At the PBEsol level, TaRuCoZn [F-43m] (remark: without LO-TO splitting) shows a maximum zone-center phonon frequency (no LO-TO splitting) of 238 cm⁻¹.